DFT results

When an unsupported 8-cation-layer (101) slab cleaved from ferroelectric o-Hf0.5Zr0.5O2 (Pca21) (polar axis [001], Hf planes alternating with Zr planes, NH-for-O substitution at a coverage of 1 per 37 Å² on each surface) is calculated with HSE06 on r²SCAN+rVV10 geometries (remark: not checked against measurements; it may have no barrier to the lower form; sensitive to the arrangement of H; only metastable), the vacuum level at the polarization's positive face minus that at its negative face is -1.69 eV.
When an unsupported 4-cation-layer (101) slab cleaved from ferroelectric o-ZrO2 (Pca21) (bare slab, polar direction along c) is calculated with r²SCAN on r²SCAN+rVV10 geometries (remark: not checked against measurements; it may have no barrier to the lower form; only metastable), the vacuum level at the polarization's positive face minus that at its negative face is -0.99 eV.